First-principles data

YbSiF7 [P21] by r2SCAN → formation energy -3.73 eV/atom